Computed values

GGA-PBEsol predicts that the F adatom on the (111) surface of cubic Rh (Fm-3m, #225) (unreconstructed vicinal (332), close-packed B-type steps (triangular microfacet), terrace width 12.3 Å, one F per 8.0 Å of step length, F at a step site bound to 1 step-edge Rh) has a height relative to the unrelaxed step edge of 1.59 Å, a lateral offset from the unrelaxed step edge toward the lower terrace of 0.90 Å and a minimum F-Rh distance of 1.91 Å.